Calculated properties

MACE-MPA-0 (machine-learned potential) predicts that ZrHfIBr3Cl2 [P1, #1] (remark: doubtful: it includes the strain energy of another functional's geometry) has an E_form of -1.56 eV per atom. mBEEF gives Pd2ZrMg [P4/mmm, #123] (remark: doubtful: it includes the strain energy of another functional's geometry) an E_form of -0.79 eV per atom.